We ran r2SCAN+rVV10 on a-Sn27.3Ga4.5In2.8O65.5 (remark: a learned potential made the glass; this method failed its lab check; its conductivities tend to be low) and found that its Allen-Feldman thermal conductivity at 300 K is 0.847 W/(m K) and its thermal diffusivity at 300 K is 0.340 mm²/s.

We ran r2SCAN+rVV10 on a-SiN:H (40 at.% Si, 35 at.% N and 25 at.% H, 2.355 g/cm3) (remark: a learned potential made the glass; this method failed its lab check; its conductivities tend to be low) and found that its Allen-Feldman thermal conductivity at 300 K is 0.853 W/(m K) and its thermal diffusivity at 300 K is 0.457 mm²/s.

When amorphous Ge50Se29Te21 is calculated with r2SCAN+rVV10 (remark: a learned potential made the glass; this method failed its lab check; its conductivities tend to be low), the Allen-Feldman thermal conductivity at 300 K is 0.185 W/(m K) and the thermal diffusivity at 300 K is 0.130 mm²/s.

We ran r2SCAN+rVV10 on a-Si36.2O46.6N17.2 (remark: a learned potential made the glass; this method failed its lab check; its conductivities tend to be low) and found that its Allen-Feldman thermal conductivity at 300 K is 1.03 W/(m K) and its thermal diffusivity at 300 K is 0.569 mm²/s.

We ran r2SCAN+rVV10 on amorphous Si85Sr15 oxynitride with 52% N (remark: a learned potential made the glass; this method failed its lab check; its conductivities tend to be low) and found that its Allen-Feldman thermal conductivity at 300 K is 0.896 W/(m K) and its thermal diffusivity at 300 K is 0.473 mm²/s.

We ran r2SCAN+rVV10 on a-Zr23.9Si11.8O50.2N14.1 (remark: a learned potential made the glass; this method failed its lab check; its conductivities tend to be low) and found that its Allen-Feldman thermal conductivity at 300 K is 0.901 W/(m K) and its thermal diffusivity at 300 K is 0.396 mm²/s.

When amorphous germanium-tellurium (27 at.% Ge and 73 at.% Te) is calculated with r2SCAN+rVV10 (remark: a learned potential made the glass; this method failed its lab check; its conductivities tend to be low), the Allen-Feldman thermal conductivity at 300 K is 0.127 W/(m K) and the thermal diffusivity at 300 K is 0.111 mm²/s.

We ran r2SCAN+rVV10 on a-In20.2Ga11.8Zn10.1O58 (remark: a learned potential made the glass; this method failed its lab check; its conductivities tend to be low) and found that its Allen-Feldman thermal conductivity at 300 K is 0.784 W/(m K) and its thermal diffusivity at 300 K is 0.306 mm²/s.

We ran r2SCAN+rVV10 on amorphous Lu48Zr45Ta7 oxide (remark: a learned potential made the glass; this method failed its lab check; its conductivities tend to be low) and found that its Allen-Feldman thermal conductivity at 300 K is 0.780 W/(m K) and its thermal diffusivity at 300 K is 0.324 mm²/s.

We ran r2SCAN+rVV10 on amorphous Hf61Ta17Zr17Pb5 oxide (remark: a learned potential made the glass; this method failed its lab check; its conductivities tend to be low) and found that its Allen-Feldman thermal conductivity at 300 K is 0.774 W/(m K) and its thermal diffusivity at 300 K is 0.317 mm²/s.

We ran r2SCAN+rVV10 on a-Hf29Si5.7Zr3O36.1N26.2 (remark: a learned potential made the glass; this method failed its lab check; its conductivities tend to be low) and found that its Allen-Feldman thermal conductivity at 300 K is 0.751 W/(m K) and its thermal diffusivity at 300 K is 0.314 mm²/s.

We ran r2SCAN+rVV10 on a-SiN:H (43 at.% Si, 29 at.% N and 28 at.% H, 2.331 g/cm3) (remark: a learned potential made the glass; this method failed its lab check; its conductivities tend to be low) and found that its Allen-Feldman thermal conductivity at 300 K is 0.769 W/(m K) and its thermal diffusivity at 300 K is 0.407 mm²/s.

We ran r2SCAN+rVV10 on amorphous Sb31Ge7Se62 (remark: a learned potential made the glass; this method failed its lab check; its conductivities tend to be low) and found that its Allen-Feldman thermal conductivity at 300 K is 0.163 W/(m K) and its thermal diffusivity at 300 K is 0.124 mm²/s.

We ran r2SCAN+rVV10 on a-Si23.3La12O64.7 (remark: a learned potential made the glass; this method failed its lab check; its conductivities tend to be low) and found that its Allen-Feldman thermal conductivity at 300 K is 0.641 W/(m K) and its thermal diffusivity at 300 K is 0.334 mm²/s.

We ran r2SCAN+rVV10 on a-Si26.1Mg17.4O30.5N26 (remark: a learned potential made the glass; this method failed its lab check; its conductivities tend to be low) and found that its Allen-Feldman thermal conductivity at 300 K is 1.18 W/(m K) and its thermal diffusivity at 300 K is 0.527 mm²/s.

We ran r2SCAN+rVV10 on a-Sn14.8In10.4Al9.3Ga2.6O63 (remark: a learned potential made the glass; this method failed its lab check; its conductivities tend to be low) and found that its Allen-Feldman thermal conductivity at 300 K is 0.809 W/(m K) and its thermal diffusivity at 300 K is 0.324 mm²/s.

When amorphous germanium-antimony-selenium (45 at.% Ge, 18 at.% Sb and 37 at.% Se) is calculated with r2SCAN+rVV10 (remark: a learned potential made the glass; this method failed its lab check; its conductivities tend to be low), the Allen-Feldman thermal conductivity at 300 K is 0.194 W/(m K) and the thermal diffusivity at 300 K is 0.133 mm²/s.

When amorphous arsenic-tellurium (46 at.% As and 54 at.% Te) is calculated with r2SCAN+rVV10 (remark: a learned potential made the glass; this method failed its lab check; its conductivities tend to be low), the Allen-Feldman thermal conductivity at 300 K is 0.131 W/(m K) and the thermal diffusivity at 300 K is 0.105 mm²/s.

We ran r2SCAN+rVV10 on a-Si18.7K10.9P7.9O62.5 (remark: a learned potential made the glass; this method failed its lab check; its conductivities tend to be low) and found that its Allen-Feldman thermal conductivity at 300 K is 0.564 W/(m K) and its thermal diffusivity at 300 K is 0.328 mm²/s.

When a-Al22.5La19.2O50.2N8.2 is calculated with r2SCAN+rVV10 (remark: a learned potential made the glass; this method failed its lab check; its conductivities tend to be low), the Allen-Feldman thermal conductivity at 300 K is 0.776 W/(m K) and the thermal diffusivity at 300 K is 0.365 mm²/s.

When a-Si23Ca5.1Zn4.4Zr4O63.5 is calculated with r2SCAN+rVV10 (remark: a learned potential made the glass; this method failed its lab check; its conductivities tend to be low), the Allen-Feldman thermal conductivity at 300 K is 0.738 W/(m K) and the thermal diffusivity at 300 K is 0.384 mm²/s.

We ran r2SCAN+rVV10 on a-Zn22.7Ga21.8O55.5 (remark: a learned potential made the glass; this method failed its lab check; its conductivities tend to be low) and found that its Allen-Feldman thermal conductivity at 300 K is 0.799 W/(m K) and its thermal diffusivity at 300 K is 0.305 mm²/s.

When a-Si14Hf10.7Ge8.7O66.7 is calculated with r2SCAN+rVV10 (remark: a learned potential made the glass; the cells have voids; this method failed its lab check; its conductivities tend to be low), the Allen-Feldman thermal conductivity at 300 K is 0.563 W/(m K) and the thermal diffusivity at 300 K is 0.290 mm²/s.

We ran r2SCAN+rVV10 on amorphous germanium-antimony-tellurium-selenium (22 at.% Ge, 20 at.% Sb, 33 at.% Te and 25 at.% Se) (remark: a learned potential made the glass; this method failed its lab check; its conductivities tend to be low) and found that its Allen-Feldman thermal conductivity at 300 K is 0.155 W/(m K) and its thermal diffusivity at 300 K is 0.123 mm²/s.